First-principles data

Calculations on the GeF(NH2)2⁺ + F dissociation pathway of isolated GeF2(NH2)2⁺ with ωB97M-V//ωB97X-D3(BJ) (remark: not checked against measurements) yield an E_diss at 0 K of 2.70 eV.

With ωB97M-V//ωB97X-D3(BJ), we obtain for the gas-phase dissociation InF2(OH)⁻ → InF2 + OH⁻ (remark: not checked against measurements) an E_diss at 0 K of 3.74 eV.

Calculations on I⁺ elimination from NH2I⁺ in vacuum to yield NH2 with ωB97M-V//ωB97X-D3(BJ) (remark: not checked against measurements) yield an E_diss at 0 K of 3.18 eV.

With ωB97M-V//ωB97X-D3(BJ), we obtain for TeO2(OH)2⁻(g) → TeO(OH)2(g) + O⁻(g) (remark: not checked against measurements) an E_diss at 0 K of 2.94 eV.